In6IrO12 [R-3] | r2SCAN, by a search for non-collinear orders | net moment with spins free to turn: 0.00 μB per formula unit
FeF3 [P6/mmm] | r2SCAN, by a search for non-collinear orders | net moment with spins free to turn: 0.00 μB per formula unit
Ba3Mo2O12SrTa2 [Pn-3m] | r2SCAN, by a search for non-collinear orders | net moment with spins free to turn: 0.00 μB per formula unit
AlFeO6Sc2 [P-6m2] | r2SCAN+U, by a search for non-collinear orders | net moment with spins free to turn: 0.00 μB per formula unit
Al3O24Ru4ScSr8 [Pm-3m] | r2SCAN+U, by a search for non-collinear orders | net moment with spins free to turn: 0.42 μB per formula unit
AlFe6In4MnO18 [P1] | r2SCAN+U+rVV10, by a search for non-collinear orders | net moment with spins free to turn: 0.00 μB per formula unit
copper monoxide [Cc] | r2SCAN+U, by a search for non-collinear orders | net moment with spins free to turn: 0.00 μB per formula unit
YMo3O6 [Ia-3] | r2SCAN+U, by a search for non-collinear orders | net moment with spins free to turn: 0.00 μB per formula unit
LaTaReO6 [P-4n2] | r2SCAN, by a search for non-collinear orders | net moment with spins free to turn: 0.00 μB per formula unit
MnO4Zn3 [P3m1] | r2SCAN+U, by a search for non-collinear orders | net moment with spins free to turn: 0.00 μB per formula unit
Cu3MnO4 [Cc] | r2SCAN+U, by a search for non-collinear orders | net moment with spins free to turn: 0.00 μB per formula unit
Al2Li3MnNbO7 [P3m1] | r2SCAN+U, by a search for non-collinear orders | net moment with spins free to turn: 0.00 μB per formula unit
Ag4CdCs2F26Fe6 [Cm] | r2SCAN, by a search for non-collinear orders | net moment with spins free to turn: 0.00 μB per formula unit
pyrochlore Ca2O7Ru2 | r2SCAN, by a search for non-collinear orders | net moment with spins free to turn: 0.00 μB per formula unit
FeH2Mg2O5 [P63/mmc] | r2SCAN+rVV10, by a search for non-collinear orders | net moment with spins free to turn: 0.00 μB per formula unit
BaCu3O6Sr2 [P6/mmm] | r2SCAN+U, by a search for non-collinear orders | net moment with spins free to turn: 0.00 μB per formula unit
murdochite-type Cu6O8Pb | r2SCAN+U, by a search for non-collinear orders | net moment with spins free to turn: 0.00 μB per formula unit
Ca2MnO6Os [P21/c] | r2SCAN+U, by a search for non-collinear orders | net moment with spins free to turn: 0.00 μB per formula unit
LaO6RuTi [P312] | r2SCAN, by a search for non-collinear orders | net moment with spins free to turn: 0.00 μB per formula unit
CuFeIn2O5 [P-6m2] | r2SCAN+U+rVV10, by a search for non-collinear orders | net moment with spins free to turn: 0.00 μB per formula unit
Cu2FeO7Rh3 [P63/mmc] | r2SCAN+U, by a search for non-collinear orders | net moment with spins free to turn: 0.00 μB per formula unit
Na4FeOsW2O12 [P-1] | r2SCAN+U, by a search for non-collinear orders | net moment with spins free to turn: 0.00 μB per formula unit
Ba2CuO3 [Immm] | r2SCAN+U, by a search for non-collinear orders | net moment with spins free to turn: 0.00 μB per formula unit
CrCu3LuO12Tc3 [R-3] | r2SCAN+U, by a search for non-collinear orders | net moment with spins free to turn: 3.49 μB per formula unit